formula; method; remark; result
SiCl2CH3(ads) on Ru(0001); RPBE//rev-vdW-DF2; the same calculation in rev-vdW-DF2 missed its lab check; formation energy (against CH4(g), SiH4(g), HCl(g) and H2(g)) -2.02 eV
Nb(CH3)2Cl2 adsorbed on Si-terminated NbSi2(10-12); r²SCAN+rVV10//rev-vdW-DF2; "the same calculation in rev-vdW-DF2 missed its lab check; the surface itself rearranges; some starts fell apart, so it may be short-lived"; formation energy (against Nb(s), CH4(g), HCl(g) and H2(g)) -2.08 eV